With HSE06, we obtain for substitutional Ru on the Al site in AlN (charge -1, spin 1, about C3v symmetry, nucleus: Al with 4 N at 1.88 to 1.90 Å, 5.41 Å from the atom with the most spin, mean of 3 alike) (remark: the ground state is unsure) an e²qQ/h of ²⁷Al of 2.10 MHz, a quadrupolar asymmetry parameter η_Q of 0.31 and a Voronoi atomic spin population ρ of 0.001 electrons.